First-principles data

## KSbS$_{2}$ [C2/c]
PBEsol results
volumetric mass density: 3.26 g/cc
energy relative to the most stable decomposition products: -29 meV atom⁻¹
experimental value: density 3.19 g/cm³ (direct density measurement)